Simulation summary

Crystal & Functional & Remark & Result \\
\hline
P63/mcm Nb5N6(10-10) on I41/a SrMoO4(001) & r2SCAN+rVV10 & this method failed a lab check: work of separation & separation work 1.96 J m-2 \\
P63/mmc BaNiO3(11-20) on P-4m2 HgCdTe2(100) [zincblende (110)] & r2SCAN+rVV10 & - & separation work 0.48 J m-2; d_min (film–substrate) 2.05 Å; interface dipole potential step ΔV -0.04 eV \\
fcc Pd(100)/cubic TiPtGe(100) stack & r2SCAN+rVV10 & this method failed a lab check: work of separation & separation work 3.89 J m-2 \\
P63/mmc NiAs(10-10) on P213 CoSi(110) & r2SCAN+rVV10 & - & separation work 2.09 J m-2; d_min (film–substrate) 2.23 Å; interfacial contact potential 0.01 eV \\